Calculated properties

Task: estimate the r2SCAN meta-GGA result for a neutral P vacancy (next to 2 Al and 2 Ga) in Ga4Al2N3P3 (space group P2) (24-atom cell).
Answer: mean radial displacement of the defect's first coordination shell (positive outward) -0.198 angstrom and largest displacement of a host atom 0.433 angstrom

Task: estimate the r2SCAN meta-GGA result for a Bi atom occupying a Te lattice site (next to 3 Ga) in a sheet of In₂Ga₄Te₃S₃ (1-in-9 replacement) (remark: doubtful).
Answer: work function φ 5.57 eV

Q: What does r2SCAN meta-GGA give for Y₄SiPTe₂ (space group P2/m)?
A: The density of electronic states g(E) within roughly 0.4 eV on either side of the Fermi level is 0.274 states/eV per atom.

Q: What does HSE06 hybrid DFT give for the (1 0 0) Ca₂CrN₃ surface (space group P-1) (14.1 Å slab)?
A: The surface energy γ is 1.08 J/m^2.